Computed values

amorphous HfO2 surface with an OH density of 6.7 nm⁻², reaction O-H* + CoCp2 → O-Co(C5H5)* + CpH (CoCp2 = bis(cyclopentadienyl)cobalt), A = 1.19 nm², P = 10 Pa; transition-state theory on r2SCAN+rVV10 (remark: this method missed its lab check on sticking probabilities; a spin crossing wasn't calculated; one patch of a glass that a learned potential made); Arrhenius activation energy for reaction from the adsorbed state (250 °C) 1.35 eV; log10 of the attempt frequency for reaction from the adsorbed state in s⁻¹ at 250 °C 12.3; base-10 logarithm of the unimolecular rate constant from the adsorbed state in s⁻¹ at 250 °C -0.7; log10 of the back-reaction rate constant in s⁻¹ at 250 °C 6.6; log10 of the reaction probability at 250 °C -8.7
amorphous SiO2 surface with an OH density of 4.1 nm⁻², reaction CCTBA → Co2(CO)5(C6H10)* + CO (CCTBA = dicobalt hexacarbonyl tert-butylacetylene) at a full inhibitor layer of (dimethylamino)trimethylsilane (bound by SiMe3(NMe2) + H* → SiC3H9* + C2H7N; 2.8 per nm²), A = 1.45 nm², P = 10 Pa; transition-state theory on optB88-vdW//r2SCAN+rVV10 (remark: not checked against measurements; from a constrained structure, not a true saddle; one patch of a glass that a learned potential made; the slab has a lower form; with estimated vibrations); Arrhenius activation energy for reaction from the adsorbed state (250 °C) 4.06 eV; base-10 logarithm of the unimolecular rate constant from the adsorbed state in s⁻¹ at 250 °C -24.5; log10 of the reaction probability at 250 °C -35.7
wurtzite CoO(0001) with 5.7 bridging OH per nm² (a model of cobalt's native oxide), reaction MoCl5 → MoCl4* + Cl* at a full inhibitor layer of butylphosphonic acid (bound by BuPO3H2 → PC4H10O3* + H*; 2.8 per nm²), less one molecule per cell,, 1.40 nm² cell, gas at 10 Pa; transition-state theory on HSE06-D3(BJ)//r2SCAN+rVV10 (remark: not checked against measurements; from a constrained structure, not a true saddle; its electronic state is in doubt; with estimated vibrations); Arrhenius activation energy for reaction from the adsorbed state (400 °C) 0.03 eV; base-10 logarithm of the unimolecular rate constant from the adsorbed state in s⁻¹ at 400 °C 13.0; log10 of the forward turnover frequency in s⁻¹ at 400 °C, neglecting the reverse reaction 4.1
a-MoO3 with 4.1 OH/nm² (Mo native oxide model), reaction O-H* + MoCl5 → O-MoCl4* + HCl at a full inhibitor layer of bis(dimethylamino)dimethylsilane (bound by SiMe2(NMe2)2 + H* → SiC4H12N* + C2H7N; 2.0 per nm²), less one molecule per cell,, A = 1.46 nm², P = 10 Pa; transition-state theory on optB88-vdW//r2SCAN+rVV10 (remark: not checked against measurements; from a constrained structure, not a true saddle; one patch of a glass that a learned potential made; the reference layer relaxed to a lower form; the top may be a constrained point on the way into the layer; with estimated vibrations); Arrhenius activation energy for reaction from the adsorbed state (400 °C) 0.43 eV; base-10 logarithm of the unimolecular rate constant from the adsorbed state in s⁻¹ at 400 °C 10.0; log10 of the back-reaction rate constant in s⁻¹ at 400 °C 11.8; log10 of the reaction probability at 400 °C 0.0
Pt (111), bare, reaction MoCl5 → MoCl4* + Cl* at a full inhibitor layer of butanal (bound by butanal → C4H7O* + ½ H2; 5.4 per nm²), A = 1.67 nm², P = 10 Pa; transition-state theory on optB88-vdW//r2SCAN+rVV10 (remark: not checked against measurements; the adsorbed precursor is ionized, so this holds only at about one per cell; the inhibitors move aside, over an unknown barrier; the reference layer relaxed to a lower form; with estimated vibrations); Arrhenius activation energy for reaction from the adsorbed state (400 °C) 1.86 eV; base-10 logarithm of the unimolecular rate constant from the adsorbed state in s⁻¹ at 400 °C -2.1; log10 of the forward turnover frequency in s⁻¹ at 400 °C, neglecting the reverse reaction -8.3
Cu (100), bare, reaction HfCp(NMe2)3 → Hf(NMe2)3* + C5H5* (HfCp(NMe2)3 = (cyclopentadienyl)tris(dimethylamido)hafnium), A = 1.01 nm², P = 10 Pa; transition-state theory on rev-vdW-DF2//r2SCAN+rVV10 (remark: this method missed its lab check on sticking probabilities; a higher saddle may lie on the way; crowded by its periodic images; the adsorbed molecule has a nearly broken bond; with estimated vibrations); Arrhenius activation energy for reaction from the adsorbed state (250 °C) 0.86 eV; base-10 logarithm of the unimolecular rate constant from the adsorbed state in s⁻¹ at 250 °C 2.6; log10 of the forward turnover frequency in s⁻¹ at 250 °C, neglecting the reverse reaction -1.3
Mo (110), bare, reaction [C6H13S]* + MoCl5 → Cl* + [C6H13S]MoCl4* at a full inhibitor layer of hexanethiol (bound by HexSH → C6H13S* + ½ H2; 5.9 per nm²), A = 1.54 nm², P = 10 Pa; transition-state theory on r2SCAN+rVV10 (remark: not checked against measurements; each molecule is taken to wait as the bound ion; from a constrained structure, not a true saddle; the adsorbed precursor is ionized, so this holds only at about one per cell; the top may be a constrained point on the way into the layer; with estimated vibrations); Arrhenius activation energy for reaction from the adsorbed state (400 °C) 2.19 eV; log10 of the attempt frequency for reaction from the adsorbed state in s⁻¹ at 400 °C 12.2; base-10 logarithm of the unimolecular rate constant from the adsorbed state in s⁻¹ at 400 °C -4.2; log10 of the forward turnover frequency in s⁻¹ at 400 °C, neglecting the reverse reaction -7.1
disordered RuO2 layer on Ru(0001), with 3.8 OH per nm² (a model of ruthenium's native oxide), carrying the product of O-H* + MoOF4 → O-MoOF3* + HF, reaction MoOF3* + H2 → MoHOF2* + HF, 1.57 nm² cell, gas at 10 Pa; transition-state theory on r2SCAN+rVV10 (remark: not checked against measurements; one patch of a glass that a learned potential made); Arrhenius activation energy for reaction from the adsorbed state (250 °C) 1.51 eV; log10 of the attempt frequency for reaction from the adsorbed state in s⁻¹ at 250 °C 10.0; base-10 logarithm of the unimolecular rate constant from the adsorbed state in s⁻¹ at 250 °C -4.5; log10 of the back-reaction rate constant in s⁻¹ at 250 °C 7.3; Arrhenius-form activation energy for release of the gaseous product from the surface at 250 °C 0.29 eV; log10 A (s⁻¹) for desorption of the gaseous product at 250 °C 15.6
bare cubic-phase TaN(100) with a distortion, reaction MoCl5 → MoCl4* + Cl* at a full inhibitor layer of pyridine (bound by pyridine → C5H4N* + ½ H2; 5.2 per nm²), less one molecule per cell,, A = 1.54 nm², P = 10 Pa; transition-state theory on rev-vdW-DF2//r2SCAN+rVV10 (remark: not checked against measurements; each molecule is taken to wait as the bound ion; from a constrained structure, not a true saddle; the adsorbed precursor is ionized, so this holds only at about one per cell; the ideal slab's distortion is peculiar to this cell; the top may be a constrained point on the way into the layer; with estimated vibrations); Arrhenius activation energy for reaction from the adsorbed state (400 °C) 0.30 eV; base-10 logarithm of the unimolecular rate constant from the adsorbed state in s⁻¹ at 400 °C 9.9
clean (100)-oriented TiN surface, reaction MoO2Cl2 → MoO2Cl2* (between the inhibitors) at a full inhibitor layer of p-toluidine (bound by toluidine → C7H8N* + ½ H2; 5.6 per nm²), less one molecule per cell,, A = 1.78 nm², P = 10 Pa; transition-state theory on optB88-vdW//r2SCAN+rVV10 (remark: not checked against measurements; from a constrained structure, not a true saddle; the top may be a constrained point on the way into the layer; with estimated vibrations); Arrhenius activation energy for reaction from the adsorbed state (400 °C) 1.55 eV; base-10 logarithm of the unimolecular rate constant from the adsorbed state in s⁻¹ at 400 °C -0.7; log10 of the back-reaction rate constant in s⁻¹ at 400 °C -12.2; log10 of the reaction probability at 400 °C -13.3
hydroxylated rutile SnO2(110) (4.7 terminal and 4.7 bridging OH per nm²), reaction O-[C3H9Si]* + Hf(NMe2)4 → O-Hf(NMe2)3* + [C3H9Si]NMe2 (Hf(NMe2)4 = tetrakis(dimethylamido)hafnium) at a full inhibitor layer of (dimethylamino)trimethylsilane (bound by SiMe3(NMe2) + H* → SiC3H9* + C2H7N; 2.3 per nm²), A = 1.29 nm², P = 10 Pa; transition-state theory on rev-vdW-DF2//r2SCAN+rVV10 (remark: not checked against measurements; a higher saddle may lie on the way; an unconfirmed saddle; may be too low, as electrons probably enter the slab's coarsely sampled conduction band; other bonds change too; sensitive to the slab's thickness; the true top may be higher; with estimated vibrations); Arrhenius activation energy for reaction from the adsorbed state (250 °C) 1.84 eV; base-10 logarithm of the unimolecular rate constant from the adsorbed state in s⁻¹ at 250 °C -7.9; log10 of the back-reaction rate constant in s⁻¹ at 250 °C -13.5; log10 of the reaction probability at 250 °C -22.6
amorphous InGaZnO4 with 6.9 OH per nm², reaction Ru(PhEt)(Et-chd) → Ru(PhEt)* + Et-chd (Ru(PhEt)(Et-chd) = (1-ethyl-1,4-cyclohexadiene)(ethylbenzene)ruthenium), 1.16 nm² cell, gas at 10 Pa; transition-state theory on r2SCAN+rVV10 (remark: this method missed its lab check on sticking probabilities; a lower path may exist; crowded by its periodic images; one patch of a glass that a learned potential made; the saddle may be that of another motion; the slab has a lower form; with estimated vibrations); Arrhenius activation energy for reaction from the adsorbed state (250 °C) 1.61 eV; log10 of the attempt frequency for reaction from the adsorbed state in s⁻¹ at 250 °C 13.4; base-10 logarithm of the unimolecular rate constant from the adsorbed state in s⁻¹ at 250 °C -2.1